Calculated properties

Within rev-vdW-DF2//r2SCAN+rVV10, RuCp2 adsorbed on amorphous SiO2 with 4.1 Si-CH3 per nm² (0.69 intact molecules per nm²) (remark: not checked against measurements; one small patch, and a learned potential made the glass) is found to have a binding energy to the surface (negative if bound) of -0.46 eV.
atomic sulfur on chlorine-terminated silicon (100) (2×1) with one chlorine per dimer atom (areal density of adsorbates: 0.85 nm⁻²) was studied in HSE06-D3//r2SCAN+rVV10 (remark: not checked against measurements; a bond of the surface opens), where its binding energy to the surface (negative if bound) equals -4.23 eV.